Boron substituting for silicon adjacent to phosphorus substituting for silicon in beta-trisilicon tetranitride [P6$_3$/m] (charge -1, spin 1/2, about C1 symmetry, nucleus: N with 1 B at 1.60 Å, 1 P at 1.67 Å and 1 Si at 1.76 Å, 1.67 Å from the atom with the most spin) was studied in r²SCAN on HSE06 geometries (remark: this charge is never the stable one; in a test radical the isotropic part was over 25% off the all-electron value), where its isotropic ¹⁴N hyperfine coupling a equals 63.9 MHz and its axial ¹⁴N hyperfine coupling b (A∥ = a + 2b) equals 4.43 MHz.
Within DFT-HSE06, a native aluminum interstitial in w-aluminium nitride (charge +2, spin 1/2, about C3v symmetry, nucleus: N with 5 Al at 1.83 to 2.21 Å, 1.83 Å from the atom with the most spin, mean of 3 alike) (remark: this charge is never the stable one) is found to have an isotropic ¹⁴N hyperfine coupling a of 16.6 MHz, an axial ¹⁴N hyperfine coupling b (A∥ = a + 2b) of 1.61 MHz, a quadrupole coupling eQVzz/h of ¹⁴N of -0.09 MHz, a net spin on the atom (in its Voronoi cell) of 0.034 electrons, a net s spin on the atom (in its PAW sphere) of 0.005 electrons and a net p spin on the atom (in its PAW sphere) of 0.018 electrons.
Boron substituting for gallium adjacent to a gallium vacancy defect in hexagonal gallium mononitride (charge 0, spin 3/2, about C1 symmetry, nucleus: N with 3 Ga at 1.92 to 1.94 Å, 3.91 Å from the atom with the most spin) was studied in PBEsol on HSE06 geometries, where its isotropic ¹⁴N hyperfine coupling a equals 7.85 MHz, its axial ¹⁴N hyperfine coupling b (A∥ = a + 2b) equals 9.55 MHz, its quadrupole coupling eQVzz/h of ¹⁴N equals 2.45 MHz and its net spin on the atom (in its Voronoi cell) equals 0.640 electrons.
B on Si's site next to interstitial H in Si2N2O [Cmc21] (charge +1, spin 1/2, about C1 symmetry, nucleus: N with 1 B at 1.52 Å and 2 Si at 1.73 to 1.74 Å, 2.57 Å from the atom with the most spin) was studied in r²SCAN on HSE06 geometries (remark: in a test radical the isotropic part was over 25% off the all-electron value), where its isotropic ¹⁴N hyperfine coupling a equals 6.05 MHz and its axial ¹⁴N hyperfine coupling b (A∥ = a + 2b) equals 5.86 MHz.
Within PBEsol on HSE06 geometries, a boron vacancy defect in h-boron nitride [P6$_3$/mmc] (at the measured lattice, charge -2, spin 1/2, about Cs symmetry, nucleus: N with 2 B at 1.39 to 1.40 Å, with the most spin, mean of 2 alike) is found to have an isotropic ¹⁴N hyperfine coupling a of 85.4 MHz, an axial ¹⁴N hyperfine coupling b (A∥ = a + 2b) of 20.4 MHz and a net spin on the atom (in its Voronoi cell) of 0.425 electrons.